Computed values

## half-Heusler FeZrTe
r2SCAN results
bulk over shear modulus: 1.80
longitudinal sound speed: 5.59 km/s
transverse sound speed: 3.16 km/s
mean sound speed: 3.51 km/s
Debye temperature: 395 K
minimum lattice thermal conductivity: 0.95 W/(m K)

## C5H5BBrNO2 (P21/c)
r²SCAN with spin–orbit coupling results
valence spin splitting: 0.00 meV
valence spin splitting coefficient α: 0.00 eV Å
conduction spin splitting: 0.00 meV
conduction spin splitting coefficient α: 0.00 eV Å

## CaAg$_2$CoF$_6$ (No. 14)
r²SCAN+U results
Curie Weiss temperature: -0.040 K

## Ba$_3$Ga$_2$Sb$_4$ (No. 15)
r²SCAN+rVV10 results
electron density of states mass: 0.87 m_e
effective density of conduction states at 300 K: 2.1e+19 per cm³
distance to the next conduction band: 0.01 eV
hole mass: 0.34 m_e
hole density of states mass: 0.41 m_e
effective density of valence states at 300 K: 6.5e+18 per cm³

## MgGa4 (I4/mmm)
r2SCAN results
interband ε2 (3 eV): 18
interband ε2 (5 eV): 3.3

## Ta$_2$S$_3$ (No. 182)
r2SCAN results
electrons per atom (filled shells, Ta 5d): 4.0
electrons per atom (filled shells, S 3p): 4.4
band centre from the valence band top (filled shells, S 3p): -5.05 eV

## SrMg2InSi (I4mm)
r2SCAN results
unscreened plasma energy of free electrons: 4.09 eV
least unscreened plasma energy over polarisations: 2.53 eV
lowest plasmon: 11.93 eV
sunlight absorbed by an opaque piece: 48 %
daylight through a 10 nm film: 24 %
width of hyperbolic range: 0.51 eV

## MnNiPtIn (F-43m)
r2SCAN results
sizes of spin moments (with spin-orbit coupling, Mn): 4.03 μB
sizes of spin moments (with spin-orbit coupling, Ni): 0.53 μB
sizes of spin moments (with spin-orbit coupling, Pt): 0.20 μB
net spin moment (with spin-orbit coupling): 4.74 μB per formula unit

## Sc$_2$Ni$_{12}$Ge$_7$ (No. 174)
r2SCAN results
electrons per atom (filled shells, Sc 3d): 1.9
band centre from the Fermi level (filled shells, Sc 3d): -2.36 eV
electrons per atom (filled shells, Ni 3d): 8.9
band centre from the Fermi level (filled shells, Ni 3d): -2.16 eV
electrons per atom (filled shells, Ge 4s): 1.5
band centre from the Fermi level (filled shells, Ge 4s): -9.74 eV

## Sr$_3$Zn$_3$Si (No. 12)
r2SCAN results
permittivity at 633 nm (ε1): -1.0
permittivity at 633 nm (ε2): 12

## (NH$_4$)$_2$Mg$_3$(SO$_4$)$_3$(OH)$_2$·2H$_2$O (No. 36)
r²SCAN+rVV10 shifted to the HSE06 gap results
onset of direct absorption at 1 per μm: 8.13 eV
computed onset above band gap: 0.90 eV
onset of direct absorption at 10 per μm: 9.43 eV
direct absorption at 589 nm: 0.00 per μm
efficiency of an ideal solar cell 0.5 μm thick by direct absorption: 0.0 %

## C$_6$H$_5$Cl$_2$NaO$_4$S (No. 14)
r²SCAN+rVV10 results
electrons per atom (filled shells, H 1s): 0.6
band centre from the valence band top (filled shells, H 1s): -5.93 eV
electrons per atom (filled shells, C 2p): 2.8
band centre from the valence band top (filled shells, C 2p): -4.70 eV
electrons per atom (filled shells, O 2p): 4.9
band centre from the valence band top (filled shells, O 2p): -3.08 eV

## Li$_3$CeS$_3$ (No. 148)
r2SCAN results
formation energy: -1.81 eV per atom

## CaCuP$_4$O$_{12}$ (No. 15)
r2SCAN results
computed band gap: 1.16 eV

## Li3CmS3 (R-3)
HSE06 results
computed band gap: 3.94 eV

## Rb$_2$Li$_2$HfSe$_4$ (No. 12)
r²SCAN+rVV10 results
volume: 25.1 Å³ per atom

## Sr$_2$RhTeO$_6$ (No. 12)
r2SCAN results
elastic constant (C11): 170 GPa
elastic constant (C12): 65.5 GPa
elastic constant (C13): 62.8 GPa
elastic constant (C22): 248 GPa
elastic constant (C23): 121 GPa
elastic constant (C33): 259 GPa

## MnPtAl (No. 194)
r2SCAN results
unscreened plasma energy of free electrons: 6.47 eV
least unscreened plasma energy over polarisations: 6.29 eV
lowest plasmon: 17.78 eV
plasmonic quality −ε1/ε2 at 633 nm: 0.25
sunlight absorbed by an opaque piece: 37 %
daylight through a 10 nm film: 30 %

## Na$_6$OsO$_6$ (No. 148)
r2SCAN results
mean Bader charge (Na): 0.86 e
mean Bader charge (Os): 2.50 e
mean Bader charge (O): -1.27 e

## Ba$_2$CaAg$_3$Bi$_4$ (No. 115)
r²SCAN+rVV10 results
bulk modulus: 46 GPa

## PmBiO$_4$ (No. 15)
r²SCAN shifted to the HSE06 gap results
refractive index at 589 nm (nearly perpendicular to the bc plane): 2.33
refractive index at 589 nm (along b): 2.33
refractive index at 589 nm (at 3° from c): 2.42

## BaCeZn$_2$Si$_2$ (No. 164)
r2SCAN results
quadrupole coupling size (Zn): 19.8 MHz
highest NQR line (Zn): 5.95 MHz
field gradient Vzz (Si): -0.99 ×10²¹ V/m²
field gradient's asymmetry (Si): 0.00

## LiSr$_3$OsO$_6$ (No. 167)
r²SCAN shifted to the HSE06 gap results
refractive index at 589 nm (across c): 2.14
refractive index at 589 nm (along c): 2.25

## C10H6Cl4GaNSe2 (P-1)
r²SCAN+rVV10 results
electrons per atom (filled shells, N 2p): 3.5
band centre from the valence band top (filled shells, N 2p): -4.17 eV
electrons per atom (filled shells, H 1s): 0.7
band centre from the valence band top (filled shells, H 1s): -5.63 eV
electrons per atom (filled shells, Ga 4s): 0.9
band centre from the valence band top (filled shells, Ga 4s): -8.55 eV